Computed values

NaScZn₄N₄ (space group No. 10) by PET-OMAD-S (machine-learned potential) (remark: without LO-TO splitting) → highest optical phonon frequency at Γ 581 1/cm
Zr₂CN (space group No. 166) by SCAN → electronic density of states near the Fermi level (within about 0.4 eV) 0.238 states/eV per atom
2H-tin disulfide, 2D form, number of layers: 1 by HSE06@PBE → computed band gap 2.38 eV [measured: SnS2 (P-3m1): band gap 2.27 eV (monolayer)]
spinel tin nitride (space group No. 227), Bi substituting for Sn (4-fold site), 1 of 12 replaced by PBEsol → computed electronic gap between occupied and empty levels 0.000 eV
Ga₂Al₂GeO₈ (space group No. 12), neutral O vacancy defect (next to 2 Al and 1 Ge), 39-atom supercell, elemental reference states by r2SCAN → formation energy 5.63 eV
In₆PSb₅ (space group No. 164), (101̄0) face, thickness t = 3.7 Å by PBE → vacuum work function 4.29 eV
TiSSe (space group No. 156), 2D form, number of layers: 1 by MS2 (remark: doubtful: it includes the strain energy of another functional's geometry) → E_f -1.31 eV/atom
MoCoSi (space group No. 216), neutral Si vacancy defect, supercell size: 24 atoms by PBE (remark: doubtful) → electronic density of states near the Fermi level (within about 0.4 eV) 0.725 states/eV per atom
ordered PtPdGe₀.₅Si₁.₅ (space group No. 6), Au substituting for Pt (next to 3 Ge, 4 Pd and 3 Si), 25% Au substitution by AM05 → electronic density of states near the Fermi level (within about 0.4 eV) 0.308 states/eV per atom
ordered Cd₀.₅Zn₀.₅Se₀.₂₅Te₀.₇₅ (space group No. 160) by r2SCAN+D3(BJ) (remark: doubtful: it includes the strain energy of another functional's geometry) → E_f -0.55 eV/atom
AuCuSn₂ (space group No. 164), (101̄0) face, thickness t = 14.7 Å by PBEsol (remark: doubtful) → electronic density of states near the Fermi level (within about 0.2 eV) 0.392 states/eV per atom
Mg₃STe₂ (space group No. 156), (112̄0) face, thickness t = 10.9 Å by r2SCAN (remark: doubtful: it includes the strain energy of another functional's geometry) → surface formation energy 0.35 J/m2